Computed values

- amorphous SiBCN with 8 at.% H (Si28B24N54C8H10 model), one CO2 molecule: rev-vdW-DF2 on r2SCAN+rVV10 geometries (remark: not checked against measurements; the glass is a bond-switching model; for the intact gas, which may also react with the glass) binding energy at the deepest site in the host (free gas as zero, negative if bound, median across 5 cells) -0.49 eV
- non-crystalline SiC hydrogenated to 42 at.% H (cell formula Si40C44H60), one Kr atom: r2SCAN on r2SCAN+rVV10 geometries (remark: not checked against measurements; the glass is a bond-switching model) binding energy at the deepest site in the host (free gas as zero, negative if bound, median across 5 cells) 0.51 eV
- glassy Ta2O5, one H2O molecule: PBE0-D3(BJ) on r2SCAN+rVV10 geometries (remark: not checked against measurements; a learned potential made the glass; for the intact gas, which may also react with the glass) binding energy at the deepest site in the host (free gas as zero, negative if bound, median across 5 cells) -0.90 eV
- amorphous SiO2 with one OH group per six Si atoms (Si36O75H6 model), one H2O molecule: PBE0-D3(BJ) on r2SCAN+rVV10 geometries (remark: not checked against measurements; the glass is a bond-switching model) binding energy at the deepest site in the host (free gas as zero, negative if bound, median across 5 cells) -0.69 eV
- non-crystalline silicon oxycarbide containing 9 atom % C but no H (simulation cell Si42C10O64), one H2O molecule: r2SCAN+rVV10 (remark: not checked against measurements; the glass is a bond-switching model; for the intact gas, which may also react with the glass) binding energy at the deepest site in the host (free gas as zero, negative if bound, median across 5 cells) -0.82 eV, dissolution energy at the most favorable site including zero-point energy (referenced to the free gas, negative for binding, median across 5 cells) -0.68 eV
- H12Si108 model of a-Si:H with 10% H, one triplet O2 molecule: r2SCAN on r2SCAN+rVV10 geometries (remark: not checked against measurements; a learned potential made the glass; the search can miss sites where the gas takes an electron or reacts; for the intact gas, which may also react with the glass; in some cells the gas is partly an ion, which semilocal DFT favours, or some of the gas's spin passes to the glass, or another electronic state may be lower) binding energy at the deepest site in the host (free gas as zero, negative if bound, median across 5 cells) 0.08 eV
- amorphous Ga2O3, one H2O molecule: r2SCAN on r2SCAN+rVV10 geometries (remark: not checked against measurements; a learned potential made the glass; for the intact gas, which may also react with the glass; in some cells a lower site may be missing) binding energy at the deepest site in the host (free gas as zero, negative if bound, median across 5 cells) -0.59 eV
- glassy SiO2, one He atom: PBE0-D3(BJ) on r2SCAN+rVV10 geometries (remark: not checked against measurements; a learned potential made the glass) binding energy at the deepest site in the host (free gas as zero, negative if bound, median across 5 cells) -0.05 eV